DFT results

According to PBEsol, Sc4FeBi (C2/c) has an electronic DOS in a window of about ±0.4 eV centered on the Fermi energy of 0.924 states/eV per atom. According to r2SCAN, Pb substituting for Nb in Nb2AlC MAX phase (P63/mmc) (1 in 16) has an electronic DOS in a window of about ±0.4 eV centered on the Fermi energy of 0.373 states/eV per atom. At the HSE06 level, O substituting for N in Ti4InGeN2 (P-6m2) (1 in 8) shows an electronic DOS in a window of about ±0.4 eV centered on the Fermi energy of 0.445 states/eV per atom. At the r2SCAN level, a neutral gallium-site vacancy (12-fold site) in trigonal Sc$_3$IrGa$_5$ (P31m, No. 157) (supercell size: 27 atoms) shows an electronic DOS in a window of about ±0.4 eV centered on the Fermi energy of 0.403 states/eV per atom.